Simulation summary

| Crystal | Space group | Theory | Calculated band gap [eV] |
|---|---|---|---|
| monticellite (calcium magnesium orthosilicate) | Pnma | r2SCAN meta-GGA | 5.48 |
| CaGeN | P4/nmm | HSE06 hybrid DFT | 0.00 |
| orthorhombic calcium azide | Fddd | DD-r2SCANH | 6.36 |
| orthorhombic BaCu10La | Pmmm | r2SCAN meta-GGA | 0.00 |